{"formula": "H-covered Si(001)-2×1", "case": "band of the Si-B stretch of BH2 bonded to two Si (the lower in wavenumber of 2 such; one mode per cell) at the reacting site after the step BH3(g) + H* → BH2* + H2(g) (at a surface Si atom), 2.4 nm² cell", "xc": "r2SCAN+rVV10", "remark": "not checked against measurements; other bonds also changed, which the equation doesn't show; the product may have lower forms", "per-cell infrared absorption intensity for light polarized normal to the surface [km/mol]": 0.9}
{"formula": "OH-terminated α-cristobalite SiO₂(101) with 4.9 single Si-OH groups per nm²", "case": "band of the O-H stretch of weakly hydrogen-bonded OH bonded to Hf and Si (one mode per cell) at the reacting site after the step Hf-O-H* + AlMe3 → Hf-O-AlMe2* + CH4 (earlier: HfCl4 binds at O-H and loses Cl as HCl, then H2O replaces the grafted group's Cl with OH, releasing HCl (three times)), cell area 1.6 nm²", "xc": "PBEsol", "remark": "not checked against measurements; the product may have lower forms", "per-cell infrared absorption intensity for light polarized normal to the surface [km/mol]": 43}
{"formula": "β-Si₃N₄(0001) (NH₂: 6.0 nm⁻², NH: 6.0 nm⁻²)", "case": "band of the bend of NH bonded to two Si (the higher in wavenumber of 2 such; 2 modes per cell) at the reacting site before the step N-H* + MoF6 → N-MoF5* + HF, cell area 1.5 nm²", "xc": "PBEsol", "remark": "not checked against measurements; other bonds also changed, which the equation doesn't show; rough, from few k-points", "IIR per cell (in-plane, x + y) [km/mol]": 480}